Calculated properties

reaction Zr(CH3O)(MeCp)* → Zr(CH3O)* + (MeCp)* on Si-terminated ZrSi2(021) (axes c < a < b)
functional: rev-vdW-DF2
remark: close to its periodic image, so may depend on the cell's size; the barrier may be too low, as DFT didn't follow the whole path; a much lower path may exist
breaking Zr-C bond distance at the TS: 3.60 Å
ν_imag of the transition state (magnitude, slab frozen): 35 cm^-1
net Bader charge of the adsorbate at the transition state: 0.59 e
ΔE_ZPE‡ for the forward reaction: -0.07 eV